Computed values

| formula | system | functional | remark | result |
|---|---|---|---|---|
| amorphous SiO2 with 4.1 OH per nm² | etch step (*O)SiF3 + CF4(g) → *OCF3 + SiF4(g) (CF4 breaking the last Si-O back bond; once the site has reacted with 2 HF), at the Si that starts bonded to F at 1.56, F at 1.57, F at 1.57 and O at 1.60 Å, whose 1.60 Å bond breaks, 1.45 nm² cell | transition-state theory on rev-vdW-DF2//r2SCAN+rVV10 | r2SCAN+rVV10 missed its lab check on barriers; one patch of a glass that a learned potential made; one site of one small amorphous model; the surface is metastable, as it has a lower form | log10(r/s⁻¹) for barrier crossing per vacant site from the gas at 1 Torr and 25 °C -40.9; log10(r/s⁻¹) for barrier crossing per vacant site from the gas at 1 Torr and 250 °C -22.6; log10(r/s⁻¹) for barrier crossing per vacant site from the gas at 1 Torr and 600 °C -12.7; log₁₀[k(25 °C)/s⁻¹] for reaction from the adsorbed complex -33.3; log₁₀[k(250 °C)/s⁻¹] for reaction from the adsorbed complex -14.0 |
| Si(100)-(2×1), with one H on each dimer atom | reaction Si-H* + AlMe3 → Si-AlMe2* + CH4 (ligand exchange on a hydrogen-ended surface), 1.18 nm² cell | transition-state theory on r2SCAN+rVV10 | not checked against measurements | log10(rate/s⁻¹) per free site from the gas at 1 Torr, 100 °C -6.4; log10(rate/s⁻¹) per free site from the gas at 1 Torr, 200 °C -5.0; log10(rate/s⁻¹) per free site from the gas at 1 Torr, 300 °C -4.1; log10(rate/s⁻¹) per free site from the gas at 1 Torr, 400 °C -3.4; lg(k/s⁻¹), adsorbed state → TS, at 100 °C 0.2; lg(k/s⁻¹), adsorbed state → TS, at 200 °C 2.8 |
| Cl-covered Si(001)-2×1 | reaction GeH4(g) + Cl* → H* + GeH3Cl(g) (exchange with a surface group; the two bonds swap partners) at a surface Ge atom next to Ge, 2.36 nm² cell | transition-state theory on rev-vdW-DF2//r2SCAN+rVV10 | not checked against measurements | log10(rate/s⁻¹) per free site from the gas at 1 Torr, 400 °C -6.4; log10(rate/s⁻¹) per free site from the gas at 1 Torr, 600 °C -4.3; log10(rate/s⁻¹) per free site from the gas at 1 Torr, 800 °C -2.9; log10(rate/s⁻¹) per free site from the gas at 1 Torr, 1000 °C -1.9 |